formula & space group & system & method & result \\
\hline
Ni$_{5}$PdTaTe$_{2}$ (100) surface & C2/m & treated as non-magnetic & r2SCAN & surface energy 0.27 J m⁻² \\
B$_{8}$Mo$_{2}$Sc$_{3}$Tl$_{2}$ & P-6m2 & - & r2SCAN & cell volume per atom 12.0 Å³/atom \\
S$_{4}$ScTa$_{2}$ & P2$_{1}$/m & - & r2SCAN & calculated bandgap energy 0.00 eV \\
O$_{4}$Sn$_{2}$Th & I4/mmm & - & r2SCAN+rVV10 & G 46 GPa; E 112 GPa \\
Li$_{3}$NbO$_{4}$ (lithium orthoniobate) & Pmn2$_{1}$ & - & DD-r2SCANH with spin-orbit coupling & smallest vertical gap relative to the band gap E$_{g}$, both from DD-r2SCANH 0.19 eV \\
Al$_{3}$Gd$_{4}$O$_{16}$Ta$_{2}$Tl & Cc & - & r2SCAN+rVV10 & calculated density 8.20 g cm⁻³; ΔE vs. competing phases 25 meV/atom; crystal binding energy relative to isolated atoms 6.97 eV/atom \\
B$_{4}$NdOs (211) surface & Pbam & - & r2SCAN & surface energy 2.13 J m⁻² \\
Mg2Hg2TeSe3 & C2 & - & r2SCAN+rVV10 & ionisation energy of a hydrogen-like donor 11.7 meV; a$_{B}$* of a hydrogen-like donor 47.5 Å; static dielectric constant for point-charge screening 13.0 \\
HgBeSiO4 & I-4 & (100) surface & r2SCAN & E$_{vac}$ − E$_{VBM}$ 7.41 eV \\
MgC$_{2}$ (magnesium acetylide) & P4$_{2}$/mnm & - & r2SCAN+rVV10 & total magnetic moment per atom 0.00 μB/atom \\
In$_{7}$Sc$_{5}$Sn$_{8}$ (001) surface & P4/m & - & r2SCAN & surface energy 0.58 J m⁻² \\
Ga1 Sc1 Se5 Sr2 & No. 36 & - & r2SCAN & G 25 GPa; E 63 GPa \\
Ba$_{8}$HfIr$_{4}$O$_{24}$Ta$_{3}$ & Pm-3m & - & r2SCAN & ΔH$_{f}$ -2.69 eV/atom \\
MnCo10Al9 & I4/m & (210) surface & r2SCAN & nitrogen adsorption energy calculated with the r²SCAN functional -0.71 eV \\
YSb3Te6 & P21/m & - & r2SCAN+rVV10 & incompressibility 29 GPa \\
In4Te3Se & P2/c & - & r2SCAN+rVV10 & calculated density 6.73 g cm⁻³; ΔE vs. competing phases 68 meV/atom; crystal binding energy relative to isolated atoms 3.02 eV/atom; density of states at the Fermi level 0.46 per eV per atom \\